Calculated properties

DFT (r2SCAN) predicts that an antimony dopant on a selenium site (SbSe) (5-fold site) in In$_{4}$Se$_{3}$S$_{2}$ (space group C2/m, no. 12) (11.1% Sb) has a density of states N(E) averaged over approximately E$_{F}$ ± 0.4 eV of 0.222 states/eV per atom. hybrid DFT (HSE06) gives Nb5WMn4 (space group P4/mmm) a computed E$_{gap}$ of 0.0 eV. hybrid DFT (HSE06) predicts that MgHgSi$_{2}$P$_{4}$ (space group I-4, no. 82) has an average electron effective mass of 0.33 m₀. DFT (r2SCAN) gives a (010)-oriented surface of Ca$_{2}$VO$_{4}$ (space group Pbam, no. 55) (9.2 Å film) an IP of 3.0 eV. DFT (r2SCAN) gives a tantalum dopant on an indium site (TaIn) in delafossite silver indium oxide (1 in 7) a unit-cell parameter a of 3.274 angstrom, a lattice constant c of 19.38 angstrom, a mean dopant–neighbour distance over the 6 closest atoms of 2.012 angstrom and an atomic volume change ΔΩ/Ω$_{0}$ of 1.629 %. MACE-MPA-0 (machine-learned potential) predicts that Ba$_{2}$SnTe$_{3}$ (space group P-3m1, no. 164) has a formation energy from the elements of -1.3 eV atom⁻¹. EAM (force field) predicts that Fe$_{3}$Co$_{3}$Ni (space group I4mm, no. 107) has a G$_{Hill}$ of 47.30 GPa, a polycrystalline Young's modulus (Hill) of 128.1 GPa, a second-order elastic constant C$_{11}$ of 246.5 GPa, a second-order elastic constant C$_{12}$ of 56.52 GPa, a second-order elastic constant C$_{13}$ of 137.7 GPa and a second-order elastic constant C$_{33}$ of 157.0 GPa. DFT (r2SCAN) gives a neutral C interstitial in WPt12 (space group Im-3) (26-atom cell) a density of states N(E) averaged over approximately E$_{F}$ ± 0.4 eV of 0.925 states/eV per atom. DFT (r2SCAN) predicts that a (100)-oriented surface of CuGaAl (space group P4/nmm, no. 129) (16.3 Å film) has a work function of 4.6 eV. hybrid DFT (HSE06) gives a (11-20) slab of SrIn$_{2}$SnO$_{6}$ (about 11 Å thick (on the ordered crystal's own axes), with Se for the outermost O) a computed lowest direct band-gap energy E$_{dir}$ of 2.596 eV. DFT (LDA) predicts that Ag4In (space group R-3m) (remark: doubtful: it includes the strain energy of another functional's geometry) has a formation energy from the elements of 0.1 eV atom⁻¹. DFT (r2SCAN) predicts that Mg$_{10}$Zn$_{2}$Sc (space group P1, no. 1) (close pair) has a density of states N(E) averaged over approximately E$_{F}$ ± 0.4 eV of 0.382 states/eV per atom and a pairwise interaction energy ΔE$_{int}$ (positive = repulsive) of 0.151 eV. DFT (LDA) gives a (010)-oriented surface of Ta$_{3}$W$_{2}$Mo$_{3}$ (space group Immm, no. 71) (4.5 Å film) (remark: doubtful: it includes the strain energy of another functional's geometry) a γ$_{surf}$ of 3.4 J m-2. Tersoff (force field) gives Si$_{11}$Ge (space group C2, no. 5) an average volume per atom of 19 Å³ per atom. MACE-MPA-0 (machine-learned potential) predicts that a neutral Cu-on-Zn antisite in Hf3Cu2Zn3 (space group P-62m) (24-atom cell, from the pure elements) (remark: doubtful: it relaxed to a cell whose proportions differ from the given one's by over 8%) has a ΔE$_{f}$ of 0.2 eV. hybrid DFT (HSE06) gives Pd substituting for Au in Ca2AuAg (space group Fm-3m) (1 in 8) a density of states N(E) averaged over approximately E$_{F}$ ± 0.4 eV of 0.539 states/eV per atom. hybrid DFT (HSE06) predicts that a (11-20)-oriented surface of MgCdTe$_{2}$ (space group R3m, no. 160) (6.9 Å film) has an EA of 3.2 eV. DFT-PBEsol predicts that a cobalt dopant on a ruthenium site (CoRu) (14-fold site) in Ru$_{6}$GeSi$_{5}$ (space group Pmmm, no. 47) (1 in 12) has a substitutional energy of 0.8 eV. r²SCAN+rVV10 gives a (11-20)-oriented surface of NiSn (space group P6$_{3}$/mmc, no. 194) (13.7 Å film) a work function of 4.6 eV. DFT-PBEsol gives Na$_{2}$AgCl$_{3}$ (space group Immm, no. 71) a G$_{Hill}$ of 12.84 GPa, a polycrystalline Young's modulus (Hill) of 34.21 GPa, a Poisson's ratio ν$_{H}$ in the Hill approximation of 0.332, a speed of sound (longitudinal, polycrystalline) of 3.878 km s⁻¹ and a v$_{t}$ (polycrystal) of 1.946 km s⁻¹. HSE03 predicts that a neutral Nb vacancy (site 5 of 5) in HfNb11 (space group C2/m) (36-atom cell) has a density of states N(E) averaged over approximately E$_{F}$ ± 0.4 eV of 1.210 states/eV per atom. vdW-DF3-opt1 gives a (101)-oriented surface of Ti$_{4}$Ru$_{5}$Al (space group P4/mmm, no. 123) (6.0 Å film) (remark: doubtful: it includes the strain energy of another functional's geometry) a γ$_{surf}$ of 3.2 J m-2. DFT-PBEsol predicts that a (010)-oriented surface of InGaAlP$_{3}$ (space group Cc, no. 9) (5.9 Å film) has a computed lowest direct band-gap energy E$_{dir}$ of 0.810 eV. PBEsol+DMFT gives a neutral hafnium antisite on the chromium site (HfCr) in HfTi$_{3}$CrC$_{5}$ (space group R3m, no. 160) (40-atom cell) a largest long-lived d-shell local moment in the paramagnetic state of 0.488 μB and a largest unscreened (instantaneous) d-shell local moment of 1.957 μB. DFT (LDA) gives a (010)-oriented surface of BeHgS$_{2}$ (space group Pmn2$_{1}$, no. 31) (15.3 Å film) an IP of 5.7 eV. hybrid DFT (HSE06) gives a neutral O interstitial in CsAgC2 (space group P42/mmc) (32-atom cell, from the pure elements) a ΔE$_{f}$ of -1.7 eV. r²SCAN+rVV10 predicts that a 2D form of orthorhombic palladium disulfide (2 layers) has an IP of 5.3 eV. DFT (r2SCAN) predicts that Mn substituting for Sn in Ta3Sn (space group Pm-3n) (1 in 8) has a substitutional energy of 1.0 eV. DFT (r2SCAN) gives a 2D form of 1T-hafnium ditelluride (space group P-3m1, no. 164) (3 layers) a work function of 4.8 eV. DFT (LDA) predicts that a (010)-oriented surface of Ti$_{2}$NbVO$_{8}$ (space group Imm2, no. 44) (9.8 Å film) has a work function of 5.5 eV. DFT-PBEsol gives FeNi$_{3}$P$_{2}$ (space group C2/c, no. 15) (remark: doubtful: it relaxed to a cell whose proportions differ from the given one's by over 8%) a formation energy from the elements of -0.6 eV atom⁻¹. DFT-PBEsol predicts that a (10-11) film of Mg2LaAs2 (about 10 Å thick (on the ordered crystal's own axes), with P for the outermost As) has a density of states N(E) averaged over approximately E$_{F}$ ± 0.2 eV of 0.467 states/eV per atom.